Simulation summary

formula; theory; shortest adatom–Ta bond length at the global-minimum site [Å]; adatom z coordinate at its ground-state site, with the clean surface's topmost atom at z = 0 [Å]; net Bader charge at the lowest-energy adsorption site [e]; Hirshfeld spin moment (absolute value) of the adsorbed atom at its global-minimum adsorption site [μ_B]
Al/Ta(100) (single adatom); r2SCAN+rVV10; 2.74; 1.47; 0.13; 0.00